- BaTl2Cr2O8 (R-3m): hybrid DFT (HSE06) calculated widest gap in the density of states around EF 3.554 eV, calculated HOMO-LUMO energy gap ΔEHL 3.554 eV
- tungsten diarsenide (C2/m): DFT (r2SCAN) minimum interatomic distance 2.433 angstrom
- Ag2CdSnS3Se (Cm): hybrid DFT (HSE06) median energy of optical transitions 6.235 eV
- BaSr, (10-10) film, about 11 Å thick: PBEsol+SOC density of electronic states g(E) within roughly 0.2 eV on either side of the Fermi level 1.755 states/eV per atom
- Pd5Au4Ag2 (P-1), platinum on the silver site (Pt_Ag), 1 of 6 replaced: PET-OMAD-S (machine-learned potential) substitution energy 0.23 eV
- Cd3HgMg4S2Se6 (Cm): hybrid DFT (HSE06) ΔE_mix vs. P3m1 Cd2Mg2SSe3 and P3m1 Hg2Mg2SSe3 -3.037 meV per atom
- ZrNb4VIr2 (P-4m2): DFT (r2SCAN) ΔEf -0.47 eV/atom
- Cu2Al2Se2TeS (P1): DFT (r2SCAN) density ρ 4.691 g/cm^3, mean nearest-neighbor separation 2.357 angstrom, unit-cell edge length a 5.628 angstrom, unit-cell parameter b 5.638 angstrom, lattice constant c 6.801 angstrom, average nearest-neighbor distance around Te (CN = 4) 2.573 angstrom
- Y2Sc2O (P4/mmm), lutetium on the scandium site (Lu_Sc) (12-fold site), 1 of 12 replaced: MS1 density of electronic states g(E) within roughly 0.4 eV on either side of the Fermi level 1.014 states/eV per atom
- Ca2AgIn (Fm-3m), (110)-oriented surface, 5.3 Å thin film: DFT (PBEsol) (remark: doubtful) density of electronic states g(E) within roughly 0.2 eV on either side of the Fermi level 0.581 states/eV per atom
- Ca4Al2N, film with its surfaces parallel to the (110) planes, ~8 Å thick, indexed on the ordered crystal's axes: hybrid DFT (HSE06) density of electronic states g(E) within roughly 0.2 eV on either side of the Fermi level 0.309 states/eV per atom
- TaAg3Pt5 (Imm2): PET-OMAD-S (machine-learned potential) V/N 15.6 A^3/atom
- In4BSb5 (Cm), neutral antimony-site vacancy (V_Sb) (next to 1 B), 30-atom supercell: DFT (r2SCAN) (remark: doubtful: the result may have an error that comes from the set-up or the analysis) average outward displacement of the defect's nearest neighbors 0.577 angstrom
- Nb5Mo4Ru (P4/mmm), (110)-oriented surface, 6.8 Å thin film: DFT (PBEsol) density of electronic states g(E) within roughly 0.2 eV on either side of the Fermi level 1.139 states/eV per atom
- AuCu5 (Cmmm): DFT (PBEsol) V/N 12.3 A^3/atom
- ZrSe2Cl2, nanosheet: DFT (r2SCAN) CBM depth below vacuum 4.38 eV
- AuCu3Al2 (C2/c), platinum on the gold site (Pt_Au), 1 of 8 replaced: DFT (PBEsol) density of electronic states g(E) within roughly 0.4 eV on either side of the Fermi level 0.209 states/eV per atom
- Fe2Al (I4/mmm), (100)-oriented surface, 4.3 Å thin film: r2SCAN+rVV10 (remark: doubtful: it includes the strain energy of another functional's geometry) specific surface energy 2.50 J/m2
- Zr3S2Se3Te (Cm), sheet, 2 layers: HSE06+D3 cleavage energy 0.24 J/m2
- Rb2TiF5 (Immm), (010) surface, 9.5 Å film: HSEsol magnetization M 0.12 μB/atom
- InAlP2 (I-42d), (110)-oriented surface, 4.0 Å thin film: hybrid DFT (HSE06) CBM depth below vacuum 3.44 eV
- Nb4FeP (P4/mcc), neutral niobium antisite on the iron site (Nb_Fe), 24-atom supercell: hybrid DFT (HSE06) density of electronic states g(E) within roughly 0.4 eV on either side of the Fermi level 0.699 states/eV per atom
- β-PbO (Pbcm), Na substituting for Pb, 1 in 16: hybrid DFT (HSE06) largest on-site spin moment 0.147 μB
- Rb2AgCl7 (C2/m): hybrid DFT (HSE06) calculated direct band gap 1.877 eV